Computed values

CH2CH2I adsorbed on Ir(111) precovered with 1.9 hfac per nm², 1.61 nm² cell, hfac: hexafluoroacetylacetonate
functional: r2SCAN+rVV10//rev-vdW-DF2
remark: the same calculation in rev-vdW-DF2 missed its lab check on clean surfaces; the clean surface's cell may differ in width
change in E_ads with respect to the pristine surface (positive = less strongly bound): 0.03 eV

C(ads) on Mo(110) precovered with acac (C5H7O2) at 2.3 ligands/nm², 1.75 nm² cell, acac: acetylacetonate
functional: r2SCAN+rVV10//rev-vdW-DF2
remark: the same calculation in rev-vdW-DF2 missed its lab check on clean surfaces; the layer has a lower arrangement that the search missed; the clean surface's cell may differ in width
change in E_ads with respect to the pristine surface (positive = less strongly bound): -0.19 eV